{"formula": "FeSb2", "sg": "Pnnm", "case": "(001) face, t_film = 6.2 Å", "xc": "PBEsol", "remark": "doubtful", "work function [eV]": 4.3}
{"formula": "Pt3SSe5", "case": "N substituting for S in a sheet, 1 in 4", "xc": "LDA", "remark": "doubtful", "ionization potential [eV]": 5.8}
{"formula": "wurtzite CdSe", "sg": "P63mc", "case": "(10-10) face, t_film = 7.5 Å", "xc": "PBE+D3(BJ)", "electron affinity [eV]": 4.3, "experimental value": "CdSe (P63mc): electron affinity = 4.95 eV (approximate value)"}
{"formula": "ZnTe", "case": "(10-10) film, about 11 Å thick", "xc": "HSE06@PBE", "theoretical smallest direct gap [eV]": 2.563}
{"formula": "Na2VBiO6", "sg": "R3", "xc": "PBEsol", "volume [Å³/atom]": 13}
{"formula": "PtCoO2 delafossite", "case": "(11-20) face, t_film = 8.4 Å", "xc": "PBEsol", "surface energy [J/m2]": 1.9}
{"formula": "Cd2Zn2SeS3", "sg": "Fmm2", "xc": "PET-OMat-S (machine-learned potential)", "bulk modulus [GPa]": 57}
{"formula": "GeP", "sg": "C2/m", "case": "sheet, 3L", "xc": "HSE06@PBE", "electron affinity [eV]": 4.0}
{"formula": "La2NiSi3", "sg": "P-6m2", "case": "(11-20) face, t_film = 8.1 Å", "xc": "PBE", "density of states within about 0.2 eV of the Fermi level [states/eV per atom]": 0.753}
{"formula": "RePtS2Te2", "sg": "Imm2", "case": "(110) face, t_film = 10.2 Å", "xc": "PBE", "work function [eV]": 5.0}
{"formula": "WPI", "sg": "P63mc", "xc": "PBE+D3(BJ)", "remark": "without LO-TO splitting", "highest zone-center phonon [cm-1]": 389}
{"formula": "PdMg3", "sg": "Pm-3m", "case": "(111) surface, 9.6 Å film", "xc": "LDA", "theoretical band gap [eV]": 0.0}
{"formula": "Sc4AlGaN6", "sg": "Cmmm", "xc": "PET-OMat-S (machine-learned potential)", "volume [Å³/atom]": 11}
{"formula": "galena (PbS)", "case": "(110) face, t_film = 8.5 Å", "xc": "WC", "electron affinity [eV]": 3.2, "experimental value": "PbS (Fm-3m): electron affinity = 4.6 eV (300 K)"}
{"formula": "In2CS", "sg": "R3m", "case": "(11-20) face, t_film = 3.8 Å", "xc": "PET-OMat-S (machine-learned potential)", "surface energy [J/m2]": 0.6}
{"formula": "NiFe", "sg": "Pmma", "case": "(001) face, t_film = 4.3 Å", "xc": "PBEsol", "mean distance to the nearest neighbour [Å]": 2.413, "distance between the film's outermost nuclei [Å]": 2.533, "shortest distance between two atoms [Å]": 2.413}